[r2SCAN+rVV10] PbThF6 [P2/c]: average electron effective mass = 1.60 m₀
[r2SCAN+U] SrV6O11 [P21/m]: average electron effective mass = 5.00 m₀
[r2SCAN+U+rVV10] In2CrSnBr6 [P-1]: average electron effective mass = 8.80 m₀
[r2SCAN+rVV10] chromium selenide bromide [P3m1]: average electron effective mass = 0.96 m₀
[r2SCAN meta-GGA] Li4HP5O15 [P-1]: average electron effective mass = 0.58 m₀
[r2SCAN meta-GGA] Cu₂CdGeSe₃S [Cm]: average electron effective mass = 0.08 m₀
[r2SCAN+rVV10] C₁₀H₁₇NO₅S [P1̄]: average electron effective mass = 16.00 m₀
[r2SCAN+rVV10] KAgUTe3 [Cmcm]: average electron effective mass = 2.40 m₀